DFT results

MgRhCuZn (space group Pmmm, #47) | DFT-HSE06 | calculated band gap 0.00 eV
Ag3SeH (space group Pm-3m, #221) | MS2 | cell volume per atom 15.1 A^3/atom
FeIrPtGa (space group F-43m, #216), lattice parameters set to FeIrNiGa values | DFT-r2SCAN | calculated band gap 0.00 eV
Cr2MoVN4 (space group P-6m2, #187) | optB86b-vdW | average DOS within approximately ±0.2 eV of the Fermi level 0.514 states/eV per atom
Ti2Ni4SnGa (space group P4/mmm, #123) | PET-OMat-S (machine-learned potential) | softest optical mode frequency at q = 0 (negative if unstable) 73.69 1/cm
15R-ZnS (space group R3m), +0.75% uniaxial strain along [0001] | DFT-r2SCAN | conduction-band effective mass 0.20 m0; vs experiment: unstrained ZnS (phase not stated): electron mass = 0.28 m_e (at Γ)
caesium bismuth telluride (CsBi4Te6) (space group C2/m, #12), (100)-plane biaxial strain: +2% | AM05 | calculated Eg^dir 0.451 eV; vs experiment: unstrained CsBi4Te6 (C2/m): band gap = 0.1 eV (approximate value)
Si4CSn3 (space group Pmm2, #25), (001)-plane biaxial strain: +2% | DFT-PBEsol | average DOS within approximately ±0.2 eV of the Fermi level 0.214 states/eV per atom | elastic strain energy 5.147 meV per atom | mean biaxial stress (tension positive) 1.892 GPa
MnPt2Co3 (space group C2/m, #12) | r2SCAN+rVV10 | magnetic moment 1.75 μB per atom
Ba7FeBi2O2 (space group I4/mmm, #139) | DFT-r2SCAN (remark: doubtful) | magnetic moment 0.39 μB per atom
TaMo8 (space group I4/mmm, #139), (100)-plane biaxial strain: +1% | DFT-PBEsol | cell volume per atom 15.7 A^3/atom
CaScSb2 (space group I4/mmm, #139), (001) biaxial strain, ε∥ = +3.6%, ε⊥ = 0 | DFT-r2SCAN | calculated band gap 0.00 eV
In6P4AsSb (space group P3m1) | DFT-HSE06 | calculated band gap 0.55 eV
In3AlAs2Sb2 (space group Pmm2) | N12 | cell volume per atom 29.7 A^3/atom
Zr2GaB (space group R-3m, #166) | r2SCAN+rVV10 | average DOS within approximately ±0.2 eV of the Fermi level 0.418 states/eV per atom | mean carrier speed at the Fermi energy 5.155 10⁵ m/s
SnIBr2 (space group C2/m, #12) | r2SCANh | calculated Eg^dir 3.068 eV